DFT results

orthorhombic FePd₃Co₂ (No. 25)
functional: EAM (force field)
mean atomic volume: 13.2 Å³ per atom

trigonal Sn₉Si₇ (No. 156), under 2 GPa
functional: MACE-MPA-0 (machine-learned potential)
mean atomic volume: 27.5 Å³ per atom